First-principles data

1. amorphous SiO2 surface with an OH density of 4.1 nm⁻², etch step (*O)2SiF2 + HF(g) + HF(g) → (*O)SiF3 + *OH + HF(g) (HF breaking the Si-O back bond, with a second HF as the proton's relay; once the site has reacted with 1 HF), initial bond lengths at one Si site: Si–F 1.57 and 1.57 Å, Si–O 1.61 and 1.61 Å, cell area 1.45 nm²: transition-state theory on r2SCAN+rVV10 (remark: this method missed its lab check on barriers; one patch of a glass that a learned potential made; one site of one small amorphous model; the surface is metastable, as it has a lower form) log10(k/s⁻¹) from the adsorbed state at 25 °C -8.1, log10(k/s⁻¹) from the adsorbed state at 250 °C 0.3, log10(k/s⁻¹) from the adsorbed state at 600 °C 4.8
2. Si(001)-2×1 with H background coverage around the reaction site and one Ge surface atom at the nearest like site not bonded to that site, reaction Si2H6(g) → SiH3* + SiH3* (dissociative adsorption) at the two atoms of one dimer (bare Si and bare Si), 2.36 nm² slab cell: transition-state theory on HSE06-D3(BJ)//r2SCAN+rVV10 with a CCSD(T) cluster correction (remark: r2SCAN+rVV10 missed its lab check on barriers) log10(k/s⁻¹) from the adsorbed state at 800 °C 9.7, log10(k/s⁻¹) from the adsorbed state at 1000 °C 10.1
3. chlorine-covered silicon (001)-2×1 surface containing rebonded SB steps, reaction SiCl2(g) + Cl* → SiCl3* (insertion in a surface bond) at a surface Si atom that is rebonded to a step, 4.73 nm² slab cell: transition-state theory on rev-vdW-DF2//r2SCAN+rVV10 (remark: not checked against measurements) log10(k/s⁻¹) from the adsorbed state at 800 °C 10.1, log10(k/s⁻¹) from the adsorbed state at 1000 °C 10.6